Within DFT (r2SCAN), ScF₃ (space group Pnma, #62) is found to have a ΔE vs. competing phases of 33 meV/atom. Cs3Au3Hg (space group P-62m) was studied in optB86b-vdW, where its magnetic moment equals 0.00 μB/atom. Cs₂I₃HF₂ (space group C2/m, #12) was studied in DFT (r2SCAN), where its ε_∞ (r2SCAN) equals 3.13. Within DFT (r2SCAN), Cu₄CaP₂ (space group R-3m, #166) is found to have a formation energy per atom of -0.48 eV/atom. Within DFT (r2SCAN), VBaO₃F (space group Pnma, #62) is found to have a highest zone-centre vibrational wavenumber excluding the longitudinal-optical (LO) shift of 959 cm-1, a Raman shift of the strongest line from 120 to 400 cm⁻¹ of 134 cm-1, a dS/dΩ of the strongest Raman line within 120–400 cm⁻¹ of 561.2 10⁻⁹ per cm and steradian, a combined scattering efficiency of all Raman peaks from 120 to 400 cm⁻¹ (longitudinal optical phonons omitted) of 1527.3 10⁻⁹ per cm and steradian and an integrated intensity of the strongest Raman peak between 120 and 400 cm⁻¹ relative to the whole spectrum of 22 %. ZnC₄O₄ (space group C2/m, #12) was studied in DFT (r2SCAN), where its magnetic moment equals 0.00 μB/atom. defect chalcopyrite CdGa2Te4 (space group I-4) was studied in r²SCAN's harmonic phonons, where its zero-point correction to E_g from r2SCAN phonons, excluding lattice expansion equals -54 meV and its phonon-induced bandgap shift ΔE_g at room temperature (r2SCAN phonons, no thermal expansion) equals -181 meV. Within Boltzmann equation in PET-MAD, on a structure that the potential relaxed and DFT didn't, BiAlO4 (space group I41md) (temperature: 300) is found to have an average κ_L at room temperature (MLIP, BTE) of 10.77 W m⁻¹ K⁻¹, a largest principal value of the lattice thermal conductivity tensor at room temperature (machine learning interatomic potential, phonon BTE) of 14.58 W m⁻¹ K⁻¹, a lowest directional lattice thermal conductivity at room temperature from the Boltzmann transport equation with a machine-learning interatomic potential of 8.86 W m⁻¹ K⁻¹, a max/min LTC anisotropy at room temperature (MLIP-BTE) of 1.65, an average isotopically pure lattice thermal conductivity at room temperature (BTE, machine-learning potential) of 10.77 W m⁻¹ K⁻¹ and a phonon ⟨Γ/ω⟩ at room temperature (MLIP, BTE) of 1.7 %. Within r²SCAN+rVV10, BeBF₅ (space group P2₁, #4) is found to have a formation energy per atom of -3.23 eV/atom. Within DFT-PBEsol, PbCO₃ (space group R3m, #160) is found to have a theoretical density of 6.80 g/cm3. When PbCO3 (cerussite, Pnma) is measured, the density is 6.6 g/cm³ (specific gravity). Within r²SCAN+rVV10, Bi₂Sn₃Sb₆ (space group R-3m, #166) is found to have a flat-surface solar absorptance of 19 %, a LSPR quality factor −ε′/ε″ (λ = 633 nm) of 1.14 and a reflectivity at 633 nm of 82 %. VOBr₂ (space group Immm, #71) was studied in r²SCAN+rVV10, where its formation energy per atom equals -1.61 eV/atom. Within a calculation of effective masses (r²SCAN on HSE06's structure, without spin-orbit coupling), rhombohedral TaBiBa₂O₆ is found to have an effective hole mass m_h* along the direction of smallest mass of 0.41 m_0, a largest principal effective mass of holes of 0.54 m_0, an energy separation to the next band at the valence band maximum of 1.93 eV, a minimum energy separation to the next conduction band for states near the CBM of 0.36 eV and a smallest separation ΔE_min to the next band for near-edge hole states of 1.50 eV. Within DFT (r2SCAN), VScCa₂O₆ (space group R3, #146) is found to have a magnetic moment of 0.00 μB/atom. Within Boltzmann equation in r²SCAN, Sm₂ONBr (space group P3m1, #156) (temperature: 300) is found to have a BTE-calculated mean phonon thermal conductivity κ_ph at room temperature using the r²SCAN functional of 8.43 W m⁻¹ K⁻¹, a lattice thermal conductivity along the least conductive direction at room temperature (r2SCAN) of 2.60 W m⁻¹ K⁻¹, a κ_L,max/κ_L,min (r2SCAN, 300 K) of 4.4, a mean relative phonon linewidth at room temperature (r2SCAN) of 1.1 % and a coherence fraction κ_C/(κ_P + κ_C) at room temperature from r2SCAN BTE calculations of 1 %. Within an independent-particle absorption spectrum (r²SCAN, shifted to HSE06's gap), TlAsF₆ (space group R-3, #148) (gap: HSE06, wavelength: 589, thickness: 500) is found to have a computed optical absorption edge minus bandgap of 0.12 eV, a difference in optical absorption threshold between polarizations of 0.00 eV, an optical absorption coefficient α at 589 nm of 0.00 per μm, a maximum theoretical power conversion efficiency (PCE) of a solar absorber layer 500 nm thick of 0.0 %, an index of refraction at 589 nm of 1.59 and a birefringence at 589 nm of 0.010.